Compound  Symmetry  Functional  Mean electron effective mass [m_e]
La5O4(SeO3)2Br3  C2/m  r2SCAN  2.40
K3Au3Sb2  R-3m  r2SCAN+rVV10  0.22
MoOF3  Cm  r2SCAN+U+rVV10  6.60
RuOF2  Immm  r2SCAN+rVV10  0.49